Crystal, Symmetry, System, Method, Remark, Result
formation of C* and OH* from CH* and O* on the Mo(321) facet, -, -, rev-vdW-DF2, not checked against measurements, reaction energy for separately adsorbed reactants and products 0.60 eV
F_O defect in a-In-Ga-Zn-O with a cation ratio of In:Ga:Zn = 2:3:1, -, at the oxygen site bound to gallium at 1.84 and 1.85 Å and to indium at 2.16 Å before defect formation, HSE06 hybrid DFT, a learned potential made the glass; not checked against measurements; one site in one model, "O vacancy filling energy relative to ½F2 (q = 0 empty, q = +1 filled, EF at the CBM, negative if exothermic) -4.22 eV; O vacancy filling energy relative to ½F2 (q = +2 empty, q = +1 filled, EF at the CBM, negative if exothermic) -4.65 eV"
first transition state in the aqueous cleavage of the Ti-N bond of Ti(OOH)(OH)2-NHTi(OH)3 (a cluster model of titanium nitride in peroxide) by HF, -, "3 further explicit waters, etchant at 1 mol/L, a path on which the metal first binds the new group; at this point: Ti-F forms and H transfer", ωB97M-V/SMD//B3LYP-D4, -, WBI of the Ti–N bond to the leaving group 0.54; central Ti atomic charge (IAO) 1.48 e; leaving N atom charge (IAO) -0.94 e
amorphous InGaZnO_x (In/Ga/Zn molar ratio 1/4/1), -, "In atom (neighbours O at 2.06, 2.12, 2.16, 2.18 and 2.24 Å; nearest metal Zn at 2.92 Å; 4.49 Å from the defect) at interstitial H (charge 0; as a hydroxyl; nearest metals Ga at 2.1 Å, Ga at 2.4 Å, Zn at 2.4 Å, Ga at 2.6 Å and Ga at 3.3 Å)", LAK on r2SCAN geometries, not checked against measurements; a learned potential made the glass; it may ionize in a larger cell; the isotropic part lacks core polarization; this form is never the stable one in HSE06, isotropic hyperfine constant A_iso of ¹¹⁵In 39.6 MHz; principal ¹¹⁵In hyperfine coupling constant of least magnitude 39.2 MHz; principal hyperfine parameter Aii of ¹¹⁵In (second largest in magnitude) 39.6 MHz; A_max(¹¹⁵In) (hyperfine principal value of largest magnitude) 39.9 MHz
Si, #227, "As solute atom at an Si lattice site, coherent TB on (111),, in the q = +1 charge state", r2SCAN (VASP), not checked against measurements, segregation energy at the site closest to the fault plane (negative = bound) -0.018 eV
electron-impact polar dissociation of Hf(NH2) gas to NH2⁻ + Hf⁺, -, -, r2SCAN-D4//ωB97X-D3(BJ), not checked against measurements; an atom's spin-orbit lowering may be too small, thermodynamic energy threshold E_thr at 0 K 10.36 eV
SiO2 film on the Si(001) substrate in model 4, -, O atom (bonded to 2 Si at 1.63 to 1.64 Å with an angle of 127°; 7.4 Å into the amorphous SiO2 from the interface) in a stack, PBEsol ΔSCF on HSE06 geometries, atoms' shifts narrowly missed their lab check; one small model of the interface, ΔEB(O 1s) referenced to the average line position inside the a-SiO2 layer 0.05 eV; initial-state component of the oxygen 1s chemical shift from the mean peak position inside the amorphous SiO2 0.04 eV; final-state contribution to the O 1s core-level shift relative to the mean line inside the amorphous SiO2 0.01 eV
"RuAl(110) surface carrying 12.0 adsorbed oxygen atoms per nm², with no adsorbates beforehand", -, 1.00 nm² surface cell, rev-vdW-DF2//r2SCAN+rVV10, "a rebuilt layer, which a real surface needn't reach; r2SCAN+rVV10 missed its lab check on level shifts; r2SCAN+rVV10's magnetism here may be an artefact; this coverage is unstable against its neighbours, or a lower structure was missed", work function 5.01 eV; work function change relative to the unmodified surface 0.09 eV
reaction Ru(CH2CHCHCH2)(PhEt)* + O* → Ru(CH2CHCHCH2)* + cyclo[C(CH2CH3)(O)CHCHCHCHCH]* on Ru(0001), -, PhEt: ethylbenzene, harmonic transition-state theory on r2SCAN+rVV10//rev-vdW-DF2, "the same calculation in rev-vdW-DF2 missed its lab check on barriers; the path may rise further; only an estimate, as no saddle converged", "base-10 logarithm of the per-site forward rate constant in s⁻¹ at 200 °C and unit coverages -7.5; base-10 logarithm of the per-site forward rate constant in s⁻¹ at 300 °C and unit coverages -3.9; base-10 logarithm of the per-site forward rate constant in s⁻¹ at 400 °C and unit coverages -1.4; 300 °C reverse rate constant per site at unit coverages, log10(k/s⁻¹) -0.2"
substitutional F on the O site in amorphous In-Ga-O (In:Ga = 1:1), -, "site average, EF at the conduction-band edge, referenced to ½F2 and ½O2", HSE06 (relaxed in HSE06), "a learned potential made the glass; not checked against measurements; some sites trap no further electrons; some of its traps are shallow in r2SCAN, and may ionise in a larger cell", "E_form, charge state -1 0.83 eV"
gas-phase dissociative ionization e⁻ + SiCl2(NHMe2) → SiCl(NHMe2) + Cl⁺ + 2 e⁻, -, -, B2GP-PLYP-D3(BJ)//ωB97X-D3(BJ), not checked against measurements, thermodynamic energy threshold E_thr at 0 K 17.30 eV
missing O atom near the interface of a Si4O5N2 film on Si(001), -, "0.3 Å into the amorphous Si4O5N2 from interface 1, total charge 0, reaction: Si-Si + NH3 → Si-NH2 + H-Si", r2SCAN+rVV10, one path at one site in one model; an end point may not be fully relaxed; not checked against measurements, total-energy change from initial to final state -0.66 eV